- TiN(001)/a-SiO₂/TiN(001) stack with 1.7 extra O atoms per nm², N atom (bonded to 5 Ti at 2.10 to 2.20 Å; in the electrode's outer plane) in a stack: PBEsol ΔSCF on r2SCAN geometries (remark: atoms' shifts narrowly missed their lab check; one small model of the interface) core-level N 1s binding energy (from the Fermi level, calibrated to one measured line) 396.83 eV, core-level N 1s binding-energy shift (relative to the mean line inside the electrode) -0.61 eV, initial-state part of the N 1s shift (relative to the mean line inside the electrode) -0.47 eV, final-state (screening) part of the N 1s shift (relative to the mean line inside the electrode) -0.14 eV
- adsorbed CH₂NC(CH₃)NCH on Al/Co-terminated CoAl(110): rev-vdW-DF2 net Bader charge on the adsorbate -1.53 e, work function change on adsorption (one adsorbate per 0.91 nm²) -1.05 eV, highest harmonic wavenumber of the adsorbate 3040 cm-1